Calculated properties

| Crystal | System | Theory | Remark | Result |
|---|---|---|---|---|
| vacant O site with H and F introduced, near the interface of amorphous SiO₂ on amorphous InGaZnO₄ | a-InGaZnO₄ side of interface 1, d = 6.4 Å | HISS | one site in one model; not checked against measurements | binding energy (positive if bound) relative to a free H atom and a free F atom (Fermi level at the CBM of amorphous InGaZnO4) 7.78 eV |
| O vacancy with added H and F near the interface of orthorhombic Hf0.5Zr0.5O2(100) on amorphous SiO2 | in o-Hf₀.₅Zr₀.₅O₂, 0.3 Å away from interface 1 | HISS | one site in one model; not checked against measurements | binding energy (positive if bound) relative to a free H atom and a free F atom (Fermi level at mid-gap of orthorhombic Hf0.5Zr0.5O2) 7.28 eV; binding energy (positive if bound) relative to a free H atom and a free F atom (Fermi level at the CBM of orthorhombic Hf0.5Zr0.5O2) 7.73 eV |